First-principles data

According to r2SCAN+rVV10, polar orthorhombic (Pca21) ZrO2 with Ba on 3.12% of the cation sites and compensating vacancies on 1.56% of the O sites ((001) film at 0% biaxial strain, one quasi-random Zr31BaO63 cell, uniform polarization reversal through the tetragonal structure) (remark: not checked against measurements; the reversed state isn't stable) has a barrier to reach the tetragonal phase of 40.1 meV per formula unit.